DFT results

adsorbate-free monoclinic ZrO$_2$($\bar{1}$11), etch step F2(g) → F (on 1 O and 1 Zr) + F (on 1 Zr) (F2 breaking its F-F bond), in-plane cell area of 1.33 nm²; RPBE//r2SCAN+rVV10 (remark: not checked against measurements); product energy relative to the separated reactants -1.76 eV
clean GaAs(110), reaction Be (adatom) + Ga (top layer) → Be (top layer) + Ga (adatom) (an adatom's exchange into the top layer), 1.35 nm² cell; HSE06-D3(BJ)//r2SCAN+rVV10 (remark: not checked against measurements); net energy change on reaction, ΔE -0.85 eV
amorphous Si3N4 with 4.3 NH2 and 4.3 NH per nm², etch step (*N)2(*NH)Si(NH2) + HF(g) → (*N)2SiF(NH2)···*NH2 (HF adding across the Si-N back bond (to *NH), with a neighbouring group of the surface as the proton's relay), at the Si that starts bonded to N at 1.71, N at 1.71, N at 1.81 and N at 1.85 Å, 1.16 nm² cell; HSE06-D3(BJ)//r2SCAN+rVV10 (remark: not checked against measurements; its edge-sharing tetrahedra may be unusually reactive; one patch of a glass that a learned potential made; one site of one small amorphous model; other bonds change too; the surface is metastable, as it has a lower form); product energy relative to the separated reactants -2.75 eV
splitting of OC(O)C(O)CC(O)O* into co-products CC(O)C(O)O* and CO$_2$* on the (111) face of copper; optB88-vdW//rev-vdW-DF2 (remark: not checked against measurements); reaction energy with each species adsorbed separately 0.16 eV
clean Mo(110), reaction [O]* + Mo(CO)6 → [O]Mo(CO)5* + CO at a full inhibitor layer of pivalic acid (bound by tBuCOOH → C5H9O* + O* + ½ H2; 2.6 per nm²), supercell area of 1.54 nm²; optB88-vdW//r2SCAN+rVV10 (remark: not checked against measurements); reaction energy from the separated reactants to the adsorbed products 0.84 eV; reaction energy between isolated reactants and isolated products 2.08 eV
bare TiN(100), reaction HfCl4 → HfCl4* (between the inhibitors) at a full inhibitor layer of ethanol (bound by EtOH → C2H5O* + ½ H2; 6.7 per nm²), less one molecule per cell,, 1.78 nm² cell; optB88-vdW//r2SCAN+rVV10 (remark: not checked against measurements); reaction energy from the separated reactants to the adsorbed products -1.59 eV
reaction TaCp(CO)2* → Ta(CO)2* + (Cp)* on Al-terminated Al3Ta(110); rev-vdW-DF2 (remark: this method puts whole depositions too far uphill); reaction energy with each species adsorbed separately 1.22 eV
amorphous SiO2 with 4.1 OH per nm², etch step (*O)SiCl3 + HCl(g) + H2O(g) → *OH + H2O(g) + SiCl4(g) (HCl breaking the last Si-O back bond, with H2O as the proton's relay; once the site has reacted with 2 HCl), at the Si that starts bonded to O at 1.61, Cl at 2.01, Cl at 2.03 and Cl at 2.04 Å, whose 1.61 Å bond breaks, 1.45 nm² cell; HSE06-D3(BJ)//r2SCAN+rVV10 with a CCSD(T) cluster correction (remark: not checked against measurements; one patch of a glass that a learned potential made; one site of one small amorphous model; the surface is metastable, as it has a lower form); ΔE$_{rxn}$ with reactants and products at infinite separation 0.40 eV; reaction energy ΔE$_r$ (free reactants to adsorbed products, desorption excluded) -0.21 eV; desorption energy E$_{des}$ of both gas-phase products 0.61 eV
Ru(0001) surface reaction step Al(CH3)3(s) + RuF5(s) → Al(CH3)3F(s) + RuF4(s), with (s) denoting an adsorbed surface species; r2SCAN+rVV10//rev-vdW-DF2 (remark: this method puts whole depositions too far uphill; a bond is so stretched that an adsorbate may be little more than its pieces; a pose with a barely broken bond is lower); reaction energy with each species adsorbed separately -1.79 eV
elementary step SiClI* → SiI* + Cl* over the silicon-terminated (021) facet of C49-phase TiSi$_2$ (axis convention a < c < b); RPBE//rev-vdW-DF2 (remark: not checked against measurements); reaction energy with each species adsorbed separately -0.61 eV
CHNH* → HCN* + H* on Al/Co-terminated CoAl(110); RPBE//rev-vdW-DF2 (remark: not checked against measurements); reaction energy with each species adsorbed separately -0.33 eV
a-HfO$_2$ with an OH site density of 6.7 sites/nm², reaction [C6H6N]* + HfI4 → I* + [C6H6N]HfI3 at a full inhibitor layer of aniline (bound by aniline + OH* → C6H6N* + H2O; 4.2 per nm²), less one molecule per cell,, supercell area of 1.19 nm²; r2SCAN+rVV10 (remark: not checked against measurements; one patch of a glass that a learned potential made); reaction energy between isolated reactants and isolated products 0.11 eV